Calculated properties

IrAgK2H6 [P-3m1, #164]; HSE06; calculated band-gap energy: 3.84 eV
Ni5Co [Cmmm, #65]; GGA-PBEsol; near-Fermi-level density of states (DOS, window half-width ≈ 0.2 eV): 1.355 states/eV per atom; spin polarization near the Fermi level: -76.69 %; G_VRH: 115.0 GPa; Young's modulus E in the Hill approximation: 296.0 GPa; highest spin moment of any atom: 1.753 μ_B; ν (Hill average): 0.287
BiYb2Te [R-3m, #166]; PBEsol+SOC; near-Fermi-level density of states (DOS, window half-width ≈ 0.2 eV): 0.486 states/eV per atom
HgCd2Mg2SeTe4 [Cm, #8]; HSE06; V/N: 33.3 A^3/atom
Ni2Nd2GeSi [P-6m2, #187]; r²SCAN; near-Fermi-level density of states (DOS, window half-width ≈ 0.2 eV): 0.983 states/eV per atom; spin polarization near the Fermi level: -14.52 %; highest spin moment of any atom: 3.131 μ_B
Cu3Mg2S4Te [R3m, #160], +3% [0001] uniaxial strain, lateral dimensions fixed; GGA-PBEsol; minimum optical phonon frequency ω_min at the Γ point (imaginary modes negative): 13.80 cm^-1
NiRuW2 [Pmm2, #25]; GGA-PBEsol; Debye temperature from elastic wave velocities: 373.1 K
Al2NP [R3m], -1.5% biaxial strain in the (0001) plane; rSCAN; V/N: 14.6 A^3/atom
Al5P2AsN2 [I-4m2, #119], under an applied pressure of 3 GPa; GGA-PBEsol (remark: without LO-TO splitting); maximum zone-center phonon frequency (no LO-TO splitting): 633 cm^-1
Al4NP2Bi [Pmm2, #25], in the unit cell of Ga4NP2Bi; N12; calculated band-gap energy: 0.00 eV
HfBaAs2O8 [P-3, #147]; r²SCAN; average electron effective mass: 0.49 mₑ
LaYH4 [P4/mmm], 1 + 1 superlattice; SevenNet-l3i5 (machine-learned potential); G_VRH: 26.43 GPa; Young's modulus E in the Hill approximation: 70.60 GPa; ν (Hill average): 0.336; isotropic aggregate VP: 4.719 km/s; transverse acoustic velocity vT in polycrystalline form: 2.348 km/s; Debye temperature from elastic wave velocities: 330.4 K